formula & symmetry & system & functional & remark & lattice strain Δd/d0 of the (110) planes [%] \\
\hline
tetragonal PrNi2B2C & I4/mmm & +2.4% biaxial strain parallel to (110) & PBEsol & - & -1.619 \\
tetragonal KMgP & P4/nmm & -4.5% biaxial strain parallel to (110) & PBEsol & - & 2.135 \\
tetragonal CaMnBi2 & P4/nmm & -3% biaxial strain parallel to (110) & PBEsol & - & 1.665 \\
tetragonal Ba2ZrSnO6 & P4/mmm & +1.2% biaxial strain parallel to (110) & PBEsol & - & -0.669 \\
tetragonal Nb8Ni2SnSi & P422 & +2.25% biaxial strain parallel to (110) & PBEsol & - & -1.806 \\
γ-Nb4N3 & I4/mmm & -0.75% biaxial strain parallel to (110) & PBE & - & 0.583 \\
tetragonal Ti4Co5Ni & P4/mmm & -0.5% biaxial strain parallel to (110) & PBEsol & - & 0.411 \\
alpha-Ta5Si3 & - & +1% biaxial strain parallel to (110) & r²SCAN & - & -0.684 \\
tetragonal HfTi2Si2 & I4/mmm & -2.4% biaxial strain parallel to (110) & PBE & - & 2.023 \\
CoAuCuIn & F-43m & -2.4% biaxial strain in the (110) plane & LDA & doubtful & 2.213 \\
HfZr2NbO8 & P-4m2 & -3% biaxial strain in the (110) plane & PBEsol & - & 1.477 \\
cubic Hf4Co7Ge6 & Im-3m & -1.5% biaxial strain parallel to (110) & PBE & doubtful & 1.001 \\
BaSrHf2O6 & P4/mmm & -0.8% biaxial strain in the (110) plane & PBEsol & - & 0.369 \\
tetragonal Sr2TiNbO6 & P4/mmm & -0.8% biaxial strain parallel to (110) & PBEsol & - & 0.617 \\
tetragonal Mg7V & I4/mmm & +2.4% biaxial strain parallel to (110) & PBE & - & -3.136 \\
tetragonal AlB3N4 & P-4m2 & -1.5% biaxial strain parallel to (110) & r²SCAN & - & 0.956 \\